H1 O8 V3 (P21/m, #11)
functional: r2SCAN+U
bulk modulus K: 39 GPa

Br2 Se2 U1 (P-1, #2)
functional: r2SCAN+rVV10
bulk modulus K: 19 GPa

P1 Ra1 Rh1 (P213, #198)
functional: DFT-r2SCAN
bulk modulus K: 84 GPa

SrNb2O6 (C2/c)
functional: r2SCAN+rVV10
bulk modulus K: 121 GPa

Ca2 O5 U1 (C2/c, #15)
functional: DFT-r2SCAN
bulk modulus K: 102 GPa

Bi2 Ni1 O6 (P42/mnm, #136)
functional: DFT-r2SCAN
bulk modulus K: 158 GPa

Ti3 W13 (Amm2, #38)
functional: DFT-r2SCAN
bulk modulus K: 272 GPa

Na2 Pt1 Te2 (Cmc21, #36)
functional: r2SCAN+rVV10
bulk modulus K: 31 GPa

CaNiCrO(PO4)2 (Pnma)
functional: r2SCAN+U
bulk modulus K: 98 GPa

K6 Mg1 Te4 (P63mc, #186)
functional: r2SCAN+rVV10
bulk modulus K: 17 GPa

Fe5 Ga2 Si1 (C2/m, #12)
functional: DFT-r2SCAN
bulk modulus K: 150 GPa

Mo5 Ti1 V6 (Cmmm, #65)
functional: DFT-r2SCAN
bulk modulus K: 211 GPa